Task: estimate the optB88-vdW result for Cd4Te3S (Pm-3m).
Answer: VRH Poisson's ratio 0.305, longitudinal acoustic velocity (polycrystalline average) 3.575 km/s, transverse wave speed cT in a polycrystalline solid 1.894 km/s and Debye temperature from elastic wave velocities 209.1 K

Q: What does HSE give for BiLi3O4 (I-43m)?
A: The VRH Poisson's ratio is 0.273, the longitudinal acoustic velocity (polycrystalline average) is 5.095 km/s, the transverse wave speed cT in a polycrystalline solid is 2.848 km/s and the Debye temperature from elastic wave velocities is 435.8 K.

Task: estimate the GGA-PBEsol result for CuLuO3 (Pm-3m) (constrained to the LaCuO3 lattice).
Answer: VRH Poisson's ratio 0.301, longitudinal acoustic velocity (polycrystalline average) 5.148 km/s, transverse wave speed cT in a polycrystalline solid 2.748 km/s and Debye temperature from elastic wave velocities 409.0 K

Q: What does HSE give for Cs2H6Pd (Fm-3m) (constrained to the Rb2PdH6 lattice)?
A: The VRH Poisson's ratio is 0.398, the longitudinal acoustic velocity (polycrystalline average) is 2.785 km/s, the transverse wave speed cT in a polycrystalline solid is 1.148 km/s and the Debye temperature from elastic wave velocities is 148.9 K.

Task: estimate the GGA-PBEsol result for Al5FeY3 (P-62m) (remark: not the ground state).
Answer: VRH Poisson's ratio 0.224, longitudinal acoustic velocity (polycrystalline average) 6.096 km/s, transverse wave speed cT in a polycrystalline solid 3.634 km/s and Debye temperature from elastic wave velocities 443.6 K

Task: estimate the vdW-DF2 result for Co6NbTi (Fm-3m).
Answer: VRH Poisson's ratio 0.270, longitudinal acoustic velocity (polycrystalline average) 6.340 km/s, transverse wave speed cT in a polycrystalline solid 3.557 km/s and Debye temperature from elastic wave velocities 508.5 K

Task: estimate the WC result for AlIrSrZr (F-43m).
Answer: VRH Poisson's ratio 0.399, longitudinal acoustic velocity (polycrystalline average) 4.120 km/s, transverse wave speed cT in a polycrystalline solid 1.688 km/s and Debye temperature from elastic wave velocities 212.9 K

Task: estimate the HSE03 result for A15 AuV3 (Pm-3n).
Answer: VRH Poisson's ratio 0.297, longitudinal acoustic velocity (polycrystalline average) 5.803 km/s, transverse wave speed cT in a polycrystalline solid 3.116 km/s and Debye temperature from elastic wave velocities 429.3 K